First-principles data

DFT-PBEsol gives RuNi8(110) (I4/mmm) (10.5 Å film) a surface energy of 2.58 J m-2.
DFT-PBEsol predicts that Ru2NiCuAl4(100) (I4mm) (4.0 Å film) has an electronic density of states near the Fermi level (within about 0.2 eV) of 0.747 states/eV per atom.
DFT-PBEsol predicts that SrCoTeO5(110) (C2/c) (10.4 Å film) has a surface energy of 0.72 J m-2.
DFT-HSE06 gives CsAuSe2S(001) (C2/c) (10.6 Å film) a conduction band minimum below the vacuum level of 2.89 eV.
r2SCAN+D3(BJ)-ATM predicts that W_Mo in TiMoC (I41md) (1 in 10) has an electronic density of states near the Fermi level (within about 0.4 eV) of 0.609 states/eV per atom.
HSEsol predicts that Sc2MnRh3 (Cmmm) has an electronic density of states near the Fermi level (within about 0.2 eV) of 0.245 states/eV per atom, a spin polarization near the Fermi level of -2.43 % and a highest spin magnetic moment among all atomic sites of 4.271 μB.
DFT-HSE06 predicts that RaCd2P2(11-20) (P-3m1) (11.0 Å film) has an IP of 4.07 eV.
DFT-PBEsol predicts that MoCo3Si5(11-20) (P3m1) (3.8 Å film) has a calculated VBM–CBM gap of 0.00 eV.
DFT-PBEsol gives Sr4IrO6 (R-3c) a formation enthalpy of -2.37 eV atom⁻¹.
DFT (LDA) predicts that S_O in CaCuO2 (P4/mmm) (1 in 16) (remark: doubtful: it includes the strain energy of another functional's geometry) has a substitution energy E_sub of 3.29 eV.
DFT-HSE06 gives Nb2TaMo2W4 (C2/m) an electronic density of states near the Fermi level (within about 0.4 eV) of 0.392 states/eV per atom.
DFT (LDA) predicts that K2CdGeO4(100) (I-4) (11.8 Å film) has an IP of 5.77 eV.
DFT-r2SCAN predicts that Ca3Zn2Ge4 (C2/m) has a formation enthalpy of -0.56 eV atom⁻¹.
PBEsol+SOC gives a (10-11) film of Co2PtNi2 (about 9 Å thick (on the ordered crystal's own axes), with Mn for the outermost Co) a magnetic moment per atom of 1.24 μ_B/atom.
PET-OMat-S (machine-learned potential) gives Re substituting for In in delafossite AgInO2 (R-3m) (1 in 7) a substitution energy E_sub of 1.90 eV.
HISS gives Rb4SSe(101) (P4/mmm) (4.5 Å film) a calculated minimum direct band gap of 2.616 eV.